First-principles data

Task: estimate the VASP (PBEsol with hybrid band edges) result for Ga-doped Ge with a doping level of 10^19 cm⁻³ and a growth temperature of 600 °C (remark: an upper limit).
Answer: log₁₀(compensating charge density/cm⁻³) 12

Task: estimate the VASP (RPBE) result for Cu<sub>3</sub>Rh on Co/Rh(111) with an applied strain of −2%.
Answer: minimum energy change for swapping with a second-layer atom 0.55 eV, residual of OH from the linear scaling relationship (LSR) -0.10 eV, ORR overpotential 1.18 V and HER overpotential η<sub>HER</sub> 0.07 V

Q: What does r²SCAN+D4 give for a (001)-oriented tetragonal AgXeI surface [P4/nmm, #129]?
A: The surface energy σ is 0.05 J m⁻².

Task: estimate the HSE result for orthorhombic ScAl<sub>2</sub>N<sub>3</sub> [Cmc2<sub>1</sub>, #36].
Answer: calculated minimum direct band gap 4.18 eV